TaNi2Bi3O9 (space group #14) | r²SCAN+U | formation energy from the elements -1.76 eV atom⁻¹
Al6Tl4Na4Si6O24BrF (space group #146) | r2SCAN meta-GGA | formation energy from the elements -2.76 eV atom⁻¹
K2HgZn2SiTe6 (space group C2/c) | r2SCAN meta-GGA | formation energy from the elements -0.61 eV atom⁻¹
ZnNiB2O6 (space group #148) | r2SCAN meta-GGA | formation energy from the elements -1.84 eV atom⁻¹